DFT results

PET-OMAD-S (machine-learned potential) predicts that K2HfWO6 (space group Fm-3m) has a lowest zone-center optical phonon frequency (negative if imaginary) of 130.6 1/cm.

PET-OMat-S (machine-learned potential) predicts that tetragonal LiBaAlSb2 (space group #119) has a lowest zone-center optical phonon frequency (negative if imaginary) of 61.42 1/cm.

rVV10 gives XeF2 (space group I4/mmm) (at 2 GPa) a lowest zone-center optical phonon frequency (negative if imaginary) of 153.5 1/cm.

PET-OMat-S (machine-learned potential) predicts that KNa2ZnH5 (space group Immm) has a lowest zone-center optical phonon frequency (negative if imaginary) of 86.73 1/cm.

DFT (PBEsol) gives trigonal Fe2Co (space group #164) (-1.5% (0001) biaxial strain) a lowest zone-center optical phonon frequency (negative if imaginary) of 218.4 1/cm.

PET-OMat-S (machine-learned potential) gives tetragonal YFe2P2 (space group #139) a lowest zone-center optical phonon frequency (negative if imaginary) of 161.4 1/cm.

r²SCAN+D3(BJ) predicts that Cs2ZnCl2Br2 (space group I4/mmm) has a lowest zone-center optical phonon frequency (negative if imaginary) of -63.30 1/cm, a one-third of the trace of the high-frequency dielectric tensor of 3.056, a directionally averaged long-wavelength refractive index of 1.748 and a birefringence (ne − no) of -0.013.

PET-OMAD-S (machine-learned potential) gives orthorhombic TiRh2 (space group #65) (+1% (001) biaxial strain) a lowest zone-center optical phonon frequency (negative if imaginary) of 107.4 1/cm.